When GeHf2Pt (space group P2_1/m, No. 11) (on the lattice of Hf2CoGe) is calculated with AM05, the density of states within about 0.2 eV of the Fermi level is 0.594 states/eV per atom. We ran DFT-PBEsol on face-centered cubic Rh (+2% uniaxial strain along [110]) and found that its density of states within about 0.2 eV of the Fermi level is 1.319 states/eV per atom, its mean Fermi velocity is 6.047 10⁵ m/s, its energy relative to the unstrained cell is 7.359 meV/atom and its uniaxial stress, positive in tension is 8.324 GPa. We ran DFT (LDA) on Ti2Cu6B (space group Fm-3m) (on the lattice of Ti2Ir6B) and found that its density of states within about 0.2 eV of the Fermi level is 1.173 states/eV per atom, its spin polarisation near the Fermi level is 13.29 % and its largest spin moment on one atom is 0.676 μB. We ran DFT (LDA) on CCr2Ga MAX phase and found that its density of states within about 0.2 eV of the Fermi level is 0.855 states/eV per atom. We ran DFT-r2SCAN on In2RhV5 (space group P-4m2, No. 115) (+4.5% shear strain between [100] and [001]) and found that its density of states within about 0.2 eV of the Fermi level is 0.625 states/eV per atom, its energy relative to the unstrained cell is 3.945 meV/atom and its shear stress is 1.951 GPa. We ran DFT (LDA) on B2Co3Hf (space group P6/mmm, No. 191) and found that its density of states within about 0.2 eV of the Fermi level is 0.495 states/eV per atom. When Ni3Zn (space group I4/mmm, No. 139) (on the lattice of NbNi3) is calculated with optB88-vdW, the density of states within about 0.2 eV of the Fermi level is 1.291 states/eV per atom, the mean Fermi velocity is 1.978 10⁵ m/s, the spin polarisation near the Fermi level is -51.94 % and the largest spin moment on one atom is 0.403 μB. When CsCdH3 (space group Pm-3m) is calculated with LAK, the density of states within about 0.2 eV of the Fermi level is 0.043 states/eV per atom. We ran DFT-r2SCAN on CoGeMo2 (space group F-43m, No. 216) and found that its density of states within about 0.2 eV of the Fermi level is 0.601 states/eV per atom, its mean Fermi velocity is 3.379 10⁵ m/s, its spin polarisation near the Fermi level is 33.20 % and its largest spin moment on one atom is 1.294 μB. When AlCN4Zr4 (space group Imm2, No. 44) is calculated with DFT-PBEsol, the density of states within about 0.2 eV of the Fermi level is 0.235 states/eV per atom. We ran N12 on Cs2Ru4As3P (space group Amm2) and found that its density of states within about 0.2 eV of the Fermi level is 0.564 states/eV per atom. When 2H-NbSe2 (+2% uniaxial strain along [11-20], other dimensions held) is calculated with r2SCAN+D3(BJ), the density of states within about 0.2 eV of the Fermi level is 0.952 states/eV per atom, the energy relative to the unstrained cell is 3.892 meV/atom and the uniaxial stress, positive in tension is 2.798 GPa. When ZrTeS2 (space group Pm) is calculated with rev-vdW-DF2, the density of states within about 0.2 eV of the Fermi level is 0.172 states/eV per atom. We ran optB88-vdW on TaTiNb5Pd (space group Immm) and found that its density of states within about 0.2 eV of the Fermi level is 1.296 states/eV per atom. We ran DFT-r2SCAN on Ge2SnTe4 (space group C2/m) and found that its density of states within about 0.2 eV of the Fermi level is 0.381 states/eV per atom. We ran DFT-PBEsol on Co3Ir (space group Imm2, No. 44) (+1.6% biaxial strain in the (001) plane) and found that its density of states within about 0.2 eV of the Fermi level is 1.084 states/eV per atom, its mean Fermi velocity is 2.792 10⁵ m/s, its spin polarisation near the Fermi level is -22.73 %, its largest spin moment on one atom is 1.706 μB, its energy relative to the unstrained cell is 8.907 meV/atom and its mean in-plane stress, positive in tension is 7.681 GPa.